Formula & Symmetry & Case & Method & Remark & Result \\
\hline
amorphous ternary oxide containing indium and zinc in a mole ratio of 1 to 3 & - & O atom (bonded to 2 In and 2 Zn; 2.56 Å from the defect) at an O vacancy holding one H (charge -1; as H on metal; the missing O was bonded to 1 In and 3 Zn; nearest metals In at 1.5 Å, Zn at 1.8 Å, Zn at 1.9 Å, Zn at 2.2 Å and In at 3.3 Å) & LAK on r2SCAN geometries & such values missed their lab check; a learned potential made the glass; it may ionize in a larger cell; metals trap two of the electrons, and in HSE06 such forms are almost never as stable as charge +1 & ¹⁷O NMR quadrupolar coupling parameter C_Q -1.56 MHz \\
Ti diffusion along the coincidence interface of Rh(111) with Si-terminated 3C-SiC(111) & - & matched at 4:3 surface cells, rotated by 30°, SiC strained by 0.7% and 0.7% & DFT-r2SCAN & this method missed its lab check; an idealized interface & segregation energy from the energetically most favorable site in bulk rhodium (negative if exothermic) -0.11 eV \\
clean β-Si₃N₄(0001) surface & - & O atom (in OH; bonded to H, and to Si of the surface; donating an H bond to N) of reacted HCOOH (split into OH (on Si) and CHO (on N and Si)), adsorption density 0.67 nm⁻² & PBEsol ΔSCF on r2SCAN+rVV10 geometries & not checked against measurements; the surface is metastable, as it has a lower form; other products may be lower & XPS chemical shift of O 1s vs. O bonded to H and C in the free HCOOH molecule -3.25 eV \\
HfO₂ & Pca2₁, No. 29 & Si_{Hf}-v_{O} associate, charge 0, at a 3-fold site of O, C1 symmetry, atom: the defect's Si, with 3 O as neighbours & DFT-r2SCAN & - & highest single-atom vibrational wavenumber with all other atoms frozen 453 cm⁻¹; Einstein wavenumber along the intermediate principal axis (all other atoms fixed) 388 cm⁻¹; Einstein wavenumber along the softest principal axis (all other atoms fixed) 305 cm⁻¹ \\
added Ti atom in a-Ru₇₂B₂₈ & - & optimized from starting points in the largest free-volume pockets, avg. over sites & RPBE on r2SCAN geometries & not checked against measurements; a learned potential made the glass; other atoms move most in some hops & saddle-point solution energy of the lowest-barrier hop vs. bulk Ti 0.67 eV \\
amorphous 4:1:1 indium-gallium-zinc oxide & - & nearest metal to an H on metal at interstitial H (charge -1) & LAK ΔSCF on r2SCAN geometries & not checked against measurements; a learned potential made the glass; without the cell's charged background, about 0.2 eV higher per unit of positive charge; some sites include a lasting rearrangement of the glass; most sites probably have a lower form & Zn 2p BE shift vs. the defect-free film's Zn mean (average of 10 Zn sites) -0.01 eV; lowest shift in Zn 2p core-electron binding energy (ΔCEBE) among 10 zinc sites, measured from the zinc mean in the defect-free film -0.32 eV; shift in Zn 2p core-electron binding energy (ΔCEBE) from the Zn average of the film without defects, maximum of 10 zinc sites 0.34 eV; Zn 2p core-level shift (CLS) from the mean Zn 2p binding energy of the defect-free film, averaged over the 7 sites with 3 O and 1 H nearest neighbours -0.08 eV; Zn 2p core-level shift (CLS) from the mean Zn 2p binding energy of the defect-free film, averaged over the 3 sites with 4 O and 1 H nearest neighbours 0.16 eV \\
wurtzite GaN & - & Sc_{Ga}-v_{Ga} associate, charge -1, spin 1, about Cs symmetry, nucleus: Ga with 4 N at 1.92 to 1.95 Å, 1.92 Å from the atom with the most spin, mean of 2 alike & r2SCAN on HSE06 geometries & - & ⁶⁹Ga quadrupole coupling constant 11.5 MHz; spin density integrated over the atom's Voronoi cell -0.007 electrons \\
an O vacancy with added F near the interface of SiO2 on Si0.75Ge0.25(001) strained to Si & - & 0.4 Å into the amorphous SiO2 from interface 1 & HISS & one site in one model; its depth differs with its charge; not checked against measurements & binding energy E_b referenced to an isolated F atom, positive for a bound state, with the defect charge unchanged at 0 4.13 eV; E_bind(F) (isolated-atom reference, exothermic positive, E_F = E_CBM of Si₀.₇₅Ge₀.₂₅) 4.13 eV \\
ferroelectric o-phase (Pca21) ZrO₂ (001) layer between two grounded Ru (0001) contacts & - & 8-cation-layer monodomain film, sharp interfaces, hcp Ru electrodes strained to the film lattice, P referenced to cubic fluorite & RPBE on r2SCAN+rVV10 geometries & the same calculation in r2SCAN+rVV10 missed its lab check; the electrode is strained by up to 5.5%; includes any change in the interface's bonding & ΔΦ_B for electrons (P away from electrode − P toward electrode) -0.45 eV \\
3-atom Rh cluster adsorbed on Si(111) whose top Si atoms each carry one CH₃ & - & lowest-energy isomer identified, without surface reaction & r2SCAN+rVV10 & this method missed its lab check; may include a change of the surface itself; an atom lies within the surface; the lowest form lies wholly beneath the top layer; the flat form may be barely stable, or a saddle; the flat form isn't level & −E_form per atom of the adsorbed cluster, relative to isolated adatoms (positive = stable) 0.65 eV; dissociation energy for loss of one atom as an isolated adatom 1.29 eV; energy per metal atom referenced to the bulk phase of the metal 0.44 eV; average binding energy per atom of the supported cluster, free-atom reference (positive = bound) 5.35 eV \\
(101) surface of α-cristobalite SiO₂ with 4.9 Q³ silanols per nm² & - & reaction O-W(NtBu)2(NMe2)* + H2S → O-W(NtBu)2(SH)* + HNMe2 (co-reactant's ligand exchange; following O-H* + W(NtBu)2(NMe2)2 → O-W(NtBu)2(NMe2)* + HNMe2; the grafted W is bonded to one O of the surface), cell area 1.63 nm² & HSE06-D3(BJ)//r2SCAN+rVV10 & r2SCAN+rVV10 missed its lab check on barriers; a lower path may exist & ΔE‡ relative to the adsorbed reactants 1.18 eV; saddle-point energy relative to the reactant asymptote 0.63 eV; backward activation energy from the adsorbed product complex 1.45 eV \\
monoclinic ZrO2 & P21/c & Ca on Zr's site next to Si on Zr's site, charge -1, spin 1/2, about C1 symmetry, nucleus: Zr with 7 O at 2.03 to 2.24 Å, 2.22 Å from the atom with the most spin & DFT-HSE06 & this charge is never the stable one; the isotropic part lacks core polarization & b(⁹¹Zr) (axial hf coupling, A∥ = a + 2b) 0.42 MHz \\
bare Al(111) substrate & - & ordered monolayer of C6H6O (R-OH → RO* + ½ H2, R = phenyl) & rev-vdW-DF2 & not checked against measurements; a thicker slab binds a little more weakly; a small difference, which magnifies errors & differential reaction energy per molecule from 3.63 to 4.15 molecules/nm² (negative = favorable) -1.5 eV; differential reaction energy per molecule from 4.15 to 4.84 molecules/nm² (negative = favorable) -1.8 eV \\
amorphous 3:1:1 indium-gallium-zinc oxide & - & O atom (bonded to 1 In, 1 Ga and 1 Zn at 1.82 to 2.17 Å), pristine, quenched model 6 & DFT-r2SCAN & such values missed their lab check; a learned potential made the glass & ¹⁷O NMR quadrupolar coupling parameter C_Q 4.73 MHz; quadrupolar asymmetry parameter η_Q 0.43 \\
zinc-blende GaSb & F-43m & Pd on Ga's site & r2SCAN+rVV10 & the spin is unsure & no. of unpaired e⁻ (charge 0) 1; no. of unpaired e⁻ (charge -2) 1; local magnetic moment on the Pd atom in charge state 0, within its PAW sphere 0.24 μB; local magnetic moment on the Pd atom in charge state -2, within its PAW sphere 0.22 μB \\
atomic Cl adsorbed on Co/Si-terminated CoSi(100) precovered with 2.6 acac per nm² & - & 1.56 nm² cell, acac: acetylacetonate & RPBE//rev-vdW-DF2 & the same calculation in rev-vdW-DF2 missed its lab check on clean surfaces & surface binding energy of the adsorbate, E_b (negative if bound) -2.66 eV \\